When KScSn2O6 (No. 25) is calculated with GGA-PBE, the crystallographic density Dx is 4.931 g/cm^3, the average nearest-neighbour interatomic distance is 2.097 Å, the unit cell dimension a is 3.450 Å, the unit cell dimension b is 7.819 Å, the unit cell dimension c is 5.212 Å and the mean distance between the tin site and the 5 closest atoms is 2.041 Å.

We ran PET-OMat-S (machine-learned potential) on Al4SbPAs2 (No. 6) and found that its cell volume per atom is 24.4 Å³ per atom.

We ran GGA-PBE on B4NPSb2 (No. 160) and found that its formation energy from the elements is 0.48 eV atom⁻¹.

When Ba2ZrTiO6 (No. 123) (+2% biaxial strain in the (100) plane) is calculated with GGA-PBEsol, the E(ε) − E(0) is 10.97 meV/atom and the ⟨σ∥⟩ (tension positive) is 6.372 GPa.

When LaSi2 (P4132) is calculated with r2SCAN meta-GGA, the softest optical mode frequency at q = 0 (negative if unstable) is 44.58 cm-1.

We ran GGA-PBE on TiPtNi2Si4 (No. 6) (+0.8% biaxial strain in the (001) plane) and found that its cell volume per atom is 14.1 Å³ per atom.

When RuVO4 (No. 14) (on the lattice of RuNbO4) is calculated with LAK, the DOS within ~0.4 eV of EF is 0.306 states/eV per atom, the spin polarization near the Fermi level is -37.36 % and the maximum local spin moment is 1.600 μB.

We ran GGA-PBEsol on SrCaSn2O6 (No. 123) and found that its single-crystal elastic constant C33 is 313.8 GPa, its single-crystal elastic constant C44 is 72.06 GPa, its Poisson's ratio from the Hill-averaged bulk and shear moduli is 0.266, its longitudinal sound speed in the polycrystalline material is 6.915 km/s, its transverse elastic wave velocity in the polycrystal is 3.904 km/s and its θD from elastic constants is 546.7 K.